DFT results

reaction Rh(CH2CHCHCH2)(Cp)* → Rh(CH2CHCHCH2)* + (Cp)* on Rh(111) precovered with 12.7 H per nm², 1.57 nm² cell / optB88-vdW//rev-vdW-DF2 (remark: the same calculation in rev-vdW-DF2 missed its lab check on clean surfaces' barriers; an adsorbate's ring lies on the surface, and has nearly left its metal; an adsorbed state may be short-lived) / activation barrier relative to the adsorbed reactant: 0.01 eV
elementary step Ru(acac)3* → Ru(CH$_3$C(O)CHC(CH$_2$)O)(acac)2* + H* on Ru(10-15) with 1.2 acac nm⁻² preadsorbed, 1.69 nm² cell, acac: acetylacetonate / rev-vdW-DF2 (remark: this method missed its lab check on clean surfaces' barriers) / activation barrier relative to the adsorbed reactant: 0.27 eV / E$_a$,app (from the gas-phase reactant): -4.31 eV / transition-state destabilisation relative to the clean surface, both energies referenced to the gas (positive = less stable): 0.84 eV
CH$_3$CH$_2$I* dissociation to CH$_2$CH$_2$I* + H* on I/Mo(110) with 5.3 I atoms/nm², 1.12 nm² cell / RPBE//rev-vdW-DF2 (remark: the barrier may be too high, as the path starts above the reactants' lowest state; the saddle is mainly another motion than the bond's breaking; further bonds break past the saddle; the reactant is unbound in this method, so this means little) / activation barrier relative to the adsorbed reactant: 0.87 eV
reaction Ni(CH2CHCH2)(Cp)* → Ni(CH2CHCH)(Cp)* + H* on Al/Ni-terminated NiAl(110) precovered with 2.1 CH3CH(CH2)CH3 per nm², 0.94 nm² cell / rev-vdW-DF2 (remark: this method missed its lab check on clean surfaces' barriers) / activation barrier relative to the adsorbed reactant: 1.01 eV / E$_a$,app (from the gas-phase reactant): 0.30 eV / transition-state destabilisation relative to the clean surface, both energies referenced to the gas (positive = less stable): -0.06 eV
decomposition of COH* into CO* and H* over the Mo/Si-terminated (110) facet of MoSi$_2$ in its tetragonal phase / RPBE//rev-vdW-DF2 / activation barrier relative to the adsorbed reactant: 0.95 eV
elementary step CH$_3$NH$_2$* + * → CH$_2$NH$_2$* + H* on Mo$_5$Si$_3$(110) with Si termination / r2SCAN+rVV10//rev-vdW-DF2 (remark: the same calculation in rev-vdW-DF2 missed its lab check) / activation barrier relative to the adsorbed reactant: 0.96 eV / E$_a$,app (from the gas-phase reactant): -0.22 eV
the reaction CH2C* → CHC* + H* on Ir(100) / RPBE//rev-vdW-DF2 / activation barrier relative to the adsorbed reactant: 0.50 eV
H-transfer step from adsorbed H$_2$O$_2$ to the Pt(111) surface, H$_2$O$_2$* → OOH* + H* / r2SCAN+rVV10//rev-vdW-DF2 (remark: the same calculation in rev-vdW-DF2 missed its lab check) / activation barrier relative to the adsorbed reactant: 0.53 eV / E$_a$,app (from the gas-phase reactant): -0.13 eV
transfer of one hydrogen atom from SiH$_3$N(CH$_3$)$_2$* to the surface, leaving SiH$_2$N(CH$_3$)$_2$*, on CoSi(100) (Co/Si-terminated, 3.4 preadsorbed CH$_2$CHCH$_2$/nm²), 1.17 nm² cell / RPBE//rev-vdW-DF2 (remark: an adsorbed state may be short-lived; it may split as it lands; the barrier may be too high, as the path starts above the reactants' lowest state; the layer rearranges into a higher form than its reference, and a lower one may exist; the reactant is unbound in this method, so this means little) / activation barrier relative to the adsorbed reactant: 0.52 eV
reaction Cu(P(CH3)3)(acac)* → Cu(acac)* + P(CH3)3* on Al/Cu-terminated θ-CuAl2(101), acac: acetylacetonate / rev-vdW-DF2 (remark: this method missed its lab check) / activation barrier relative to the adsorbed reactant: 0.26 eV / E$_a$,app (from the gas-phase reactant): -2.42 eV
TiSi$_2$(131) surface step SiBr$_2$CH$_3$(ad) → SiBrCH$_3$(ad) + Br(ad) (Strukturbericht C54, Si/Ti-terminated, cell edges a < b < c) / rev-vdW-DF2 (remark: this method missed its lab check) / activation barrier relative to the adsorbed reactant: 0.02 eV
reaction SiHCl3* → SiCl3* + H* on Si-terminated MnP-type RhSi(011) (axes b < a < c) precovered with 3.8 PF3 per nm², 1.58 nm² cell / optB88-vdW//rev-vdW-DF2 (remark: the same calculation in rev-vdW-DF2 missed its lab check on clean surfaces' barriers) / activation barrier relative to the adsorbed reactant: 0.40 eV / E$_a$,app (from the gas-phase reactant): -0.17 eV
reaction HfH(NH2)(Cp)* → Hf(NH2)(Cp)* + H* on Hf/N-terminated HfN(100) / optB88-vdW//rev-vdW-DF2 (remark: the same calculation in rev-vdW-DF2 missed its lab check) / activation barrier relative to the adsorbed reactant: 0.99 eV
CH$_3$C(CH)OH* dissociating to CH$_3$C(CH)O* + H* on Al/Cu-terminated η2-CuAl(001) (b < c < a) / r2SCAN+rVV10//rev-vdW-DF2 (remark: the same calculation in rev-vdW-DF2 missed its lab check) / activation barrier relative to the adsorbed reactant: 0.55 eV
the reaction CH2CCC* → CH2C* + C2* on Co/Si-terminated CoSi2(110) / r2SCAN+rVV10//rev-vdW-DF2 (remark: the same calculation in rev-vdW-DF2 missed its lab check; the barrier may be too low, as DFT didn't follow the whole path) / activation barrier relative to the adsorbed reactant: 1.70 eV
reaction Mo((CH3)3CN)2(NH2)* → Mo((CH3)3CN)(NH2)* + (CH3)3CN* on Mo/N-terminated β-Mo2N(001) / RPBE//rev-vdW-DF2 (remark: the program warned about an electronic state; only an estimate, as no saddle converged) / activation barrier relative to the adsorbed reactant: 0.82 eV